Computed values

Crystal; Space group; Case; Theory; Remark; Result
a-Al₂O₃ with OH coverage of 7.2 nm⁻²; -; "surface Al atom (bonded to 4 O, and to F of the adsorbate; 2.4 Å below the adsorbate-free surface's top heavy atom) beside intact adsorbed MoF6, coverage 0.90 per nm²"; PBEsol ΔSCF on r²SCAN+rVV10 geometries; "its lab check passed, but had no case like this; one small patch, and a learned potential made the glass; the surface is metastable, as it has a lower form; includes a rearrangement of the slab; at best metastable, as a reacted form is lower; a bond of the surface opens"; E_B(Al 2p3/2) − E_B(substrate Al 2p3/2) 0.95 eV
bare β-Si3N4(0001); -; "Cl atom (bonded to Si, and to Si of the surface; Cl-Si 2.28 Å, Cl-surface Si 2.28 Å) of intact adsorbed SiCl4, coverage 0.67 per nm²"; HSE06 ΔSCF on r²SCAN+rVV10 geometries; "not checked against measurements; the surface is metastable, as it has a lower form; at best metastable, as a reacted form is lower"; Cl 2p3/2 core-level shift with respect to Si-bound Cl in gaseous SiCl₄ -0.59 eV
gas-phase reaction Zr(NiPr2)4 → ZrH(NiPr2)3 + iPrN=CMe2; -; -; PBE0-D3(BJ); not checked against measurements; "reaction enthalpy at 298 K 132.6 kJ/mol; reaction entropy at 298 K and 1 bar 232 J/(mol K)"
originally adsorbate-free amorphous HfO₂ following oxygen-to-bromine exchange (2.5 O removed per nm², 2 Br added per O removed); -; 1.20 nm² cell; HSE06//r²SCAN+rVV10; "a rebuilt layer, which a real surface needn't reach; one patch of a glass that a learned potential made"; change in the vacuum level from the unmodified surface, with potentials aligned deep in the slab 0.37 eV
4H-SiC; P63mc; P on Si's site next to a vacancy of Si, 4H polytype, charge -1, spin 1, on the hexagonal site of Si and the quasi-cubic site of Si, about Cs symmetry, nucleus: Si with 4 C at 1.83 to 1.92 Å, 1.83 Å from the atom with the most spin, mean of 2 alike; r²SCAN on HSE06 geometries; the isotropic part lacks core polarization; "Si-29 contact hyperfine constant 11.9 MHz; ²⁹Si anisotropic HFCC A_aniso (A∥ = A_iso + 2A_aniso) -0.81 MHz"
otherwise H-covered Si(001)-2×1; -; "reaction SiH3* → SiH* + H2(g) (elimination from an adsorbed fragment; the group's H leaves with one of its own H atoms) at the two atoms of one dimer (Si-SiH3 and Si-H), 2.36 nm² cell"; r²SCAN+rVV10; -; "E_ZPE(TS) − E_ZPE(initial state) -0.09 eV; change in zero-point energy on reaction to the separated products -0.17 eV"
H_i near the Al₂O₃/4H-SiC(0001) interface; -; 5.2 Å into the 4H-SiC from interface 1, the Si face, (0001), of 4H-SiC against Al2O3, bonded to 1 C + 1 Si at charge +1, bonded to 4 Si at charge -1; HISS; "one site in one model; the same calculation in HSE06 missed its lab check"; effective correlation energy U (negative for negative-U behavior), charge state 0 -1.53 eV
loss of one H atom from adsorbed CH₂C(O)CHC(C)O to the Mo(111) surface, leaving CHC(O)CHC(C)O* and H*; -; -; harmonic transition-state theory on rev-vdW-DF2; this method missed its lab check on barriers; "log10(k_f/s⁻¹) at 200 °C 2.6; log10(k_f/s⁻¹) at 300 °C 4.5; log10(k_f/s⁻¹) at 400 °C 5.9; log₁₀(k_−1/s⁻¹), reverse step, per site with θ = 1 for each reacting adsorbate, T = 300 °C 4.2"
antipolar orthorhombic (Pbca) Hf0.5Zr0.5O2 with Ga on 6.25% of the cation sites and compensating vacancies on 1.56% of the O sites; -; clamped to the polar phase's (111) plane at +2% biaxial strain, in its own lowest orientation, one quasi-random Hf15Zr15Ga2O63 cell; DFT (LDA); not checked against measurements; energy relative to the polar orthorhombic Pca2_1 film 1.5 meV per formula unit
gas-phase ion-pair formation e⁻ + HfH(vinyl)3 → HfH(vinyl)2⁺ + C2H3⁻ + e⁻; -; -; B2GP-PLYP-D3(BJ)//ωB97X-D3(BJ); not checked against measurements; thermodynamic threshold energy at 0 K 9.35 eV
Ti(NH₂)F₂* dissociation to Ti(NH)F₂* + H* on the TiN(100) surface exposing both N and Ti; -; -; RPBE//rev-vdW-DF2; -; activation energy from the adsorbed reactant 0.97 eV
amorphous In-Ga-Zn oxide (In:Ga:Zn = 4:2:3); -; "O atom (bonded to 2 In and 2 Zn; 3.18 Å from the defect) at interstitial H (charge +1; as a hydroxyl; nearest metals Zn at 2.3 Å, In at 2.6 Å, In at 2.6 Å, Zn at 2.6 Å and In at 3.0 Å)"; DFT (r2SCAN); "such values missed their lab check; a learned potential made the glass; the structure isn't a minimum in HSE06; includes a lasting rearrangement of the glass"; "¹⁷O C_Q -2.70 MHz; asymmetry η_Q of the quadrupole coupling tensor 0.81"